Computed values

C1b MnRhSb by DFT-r2SCAN → Mn spin moment magnitude (with SOC) 3.94 Bohr magnetons, net spin moment μS from a spin-orbit calculation 3.69 μB per formula unit
orthorhombic Ca4PdZn3 (Pmm2, no. 25) by DFT-r2SCAN → unscreened Drude ħω_p 4.03 eV, minimum Drude plasma frequency over polarization directions 3.08 eV, first (lowest) plasmon energy 10.52 eV, quasi-static Q_LSPR (−ε1/ε2) at 633 nm 1.1, solar-weighted absorptance of an optically thick sample 29 %, daylight transmission at 10 nm thickness 43 %
monoclinic Cs2SiSe4 (C2/m, no. 12) by r2SCAN+rVV10 → first-order pressure coefficient of the electronic gap -73.4 meV/GPa, calculated bandgap volume deformation potential αV 1.21 eV, calculated change in the smallest direct energy gap per unit volumetric strain 1.35 eV, bulk modulus (K) 16.5 GPa
monoclinic V2Te3 (P21/m, no. 11) by DFT-HSE06 → calculated single-spin-channel band gap 0.46 eV
trigonal Mg7In2 (P-31m, no. 162) by DFT-r2SCAN → ρ × λ (worst axis) 14.5 ×10⁻¹⁶ Ω m²
monoclinic Zr2Ru3Si4 (C2/c, no. 15), 99Ru Mössbauer resonance by DFT-r2SCAN → average Mössbauer isomer shift (IS) referenced to ruthenium metal -0.35 mm/s
hexagonal LaY11 (P6/mmm, no. 191) by DFT-r2SCAN (remark: metallic, and in good metals electrons carry most of the heat) → K/μ 1.72, longitudinal sound velocity 3.80 km/s, transverse sound velocity 2.17 km/s, average speed of sound 2.42 km/s, Debye temperature 222 K, κL,min 0.43 W/mK
HfCl3 (P63/mcm) by r2SCAN+rVV10 → mean atomic volume 25.7 Å³/atom
hexagonal Zr3CoNiPtAl3 (P-6, no. 174) by DFT-r2SCAN → Co quadrupolar coupling magnitude 81.3 MHz, frequency of the uppermost Co NQR line 17.4 MHz, electric field gradient Vzz at Ni 3.50 ×10²¹ V/m², Ni-site field-gradient asymmetry parameter 0.00, Ni quadrupolar coupling magnitude 13.7 MHz, frequency of the uppermost Ni NQR line 6.85 MHz
tetragonal CsNaPo (P4/nmm, no. 129) by r2SCAN+rVV10 → basal-plane hole effective mass 0.98 m_e, c-axis hole effective mass 4.1 m_e
Ca2Ir2Al (C2/c) by DFT-r2SCAN → reflectance dip wavelength 500 nm, reflectance at the dip 43 %
monoclinic K3ErCl6 (P21/c, no. 14) by r2SCAN+rVV10 → mean Bader basin volume V_Bader of K 21.3 Å^3, mean Bader basin volume V_Bader of Er 14.0 Å^3, mean Bader basin volume V_Bader of Cl 34.1 Å^3